Computed values

According to HSE06 at r²SCAN's lattice, the Si–C complex (Si_Al–C_N) in AlN (defect charge +1, Cs point symmetry) has a bond length C-Si (at the defect) of 1.825 Å and a mean distance from Si to 3 N neighbours (for the defect's Si) of 1.780 Å.